[r2SCAN with half a core hole] a-InGaZnO4 at a low density of 5.53 g/cm³, O atom (of a hydroxyl; neighbours Zn at 2.12 Å (which has 4 O), In at 2.17 Å (5 O), In at 2.21 Å (6 O); H at 0.986 Å; 0.99 Å from the defect) at interstitial H (charge +1; as a hydroxyl; nearest metals In at 2.5 Å, Zn at 2.6 Å, In at 2.6 Å, Zn at 2.7 Å and Ga at 2.9 Å) (remark: such values missed their lab check; a learned potential made the glass; includes a lasting rearrangement of the glass): O K-edge onset energy relative to that of the same atom in the defect-free cell = 1.68 eV, O K-edge NEXAFS centroid shift referenced to the same atom without the defect = 1.41 eV